Computed values

crystal; symmetry; functional; remark; result
SiO2(10-10) [P3221] on GdAlO3(001) [Pnma]; -; r²SCAN+rVV10 with HSE06 band edges; 4f levels left out; "VBM of the film relative to the substrate -1.52 eV; CBM of the film relative to the substrate -0.493 eV"
tetragonal protactinium tin oxide Pa2SnO2; I4/mmm, tetragonal; r²SCAN; -; "energy liberated by reaction with solid Al 0.31 eV per Al atom; weight gain in the first step of aluminum uptake 4.4 %"